* AsB4N2P in Pm, monoclinic, pressure: 3 GPa: SevenNet-0 (machine-learned potential) (remark: doubtful: it relaxed to a cell whose proportions differ from the given one's by over 8%; without LO-TO splitting) maximum zone-center phonon frequency (no LO-TO splitting) 1090 cm^-1